DFT results

Compound, Space group, Functional, Density [g/cc], Formation energy ΔEcp relative to the most competing phases [meV per atom], E_coh per atom [eV per atom], experimental value
LiGaSe2, Pna21, r2SCAN+rVV10, 4.22, -73, 3.55, "density 4.24 g/cm³ (single crystal, calculated from X-ray cell)"